Simulation summary

DFT-PBEsol gives orthorhombic In2SiGeO7 (space group Imma, #74) an atomic volume of 10.1 Å³/atom.
DFT-HSE06 gives Rb2Ba2BiSb (space group P-4m2) (on the lattice of K2Ba2BiSb) a calculated band gap of 1.39 eV.
B3LYP gives GaB3N4 (space group P-43m) a calculated band gap of 5.64 eV.
DFT-HSE06 gives monoclinic KNaAg2C4N4 (space group P2/m, #10) (external pressure of 4 GPa) (remark: without LO-TO splitting) a highest-frequency Γ mode without LO–TO splitting of 2265 cm-1.
vdW-DF2 gives LiCuInAlTeS3 (space group P1) a mixing energy relative to LiCuInAlTe4 and LiCuInAlS4 in the I-4 structure of 29.89 meV atom⁻¹.
DFT-PBEsol gives rhombohedral Sc2Pt3Al intermetallic (space group R-3m, #166) a mean density of states in a window of roughly ±0.2 eV centred on E_F of 0.515 states/eV per atom, a Drude plasma energy ħω_p averaged over directions of 4.418 eV, an ab-plane unscreened plasma frequency of 3.297 eV, a bare c-axis plasma frequency ω_p,c of 6.068 eV, a directionally averaged resistivity–mean free path product of 13.20 10⁻¹⁶ Ω m² and a (ρλ)_ab of 23.36 10⁻¹⁶ Ω m².
DFT-PBEsol gives rhombohedral Al4BP5 (space group R3m, #160) an atomic volume of 18.7 Å³/atom.
SOGGA gives cubic Sr3GeO (space group Pm-3m, #221) (at the lattice parameters of Ca3GeO) a mean density of states in a window of roughly ±0.2 eV centred on E_F of 0.042 states/eV per atom.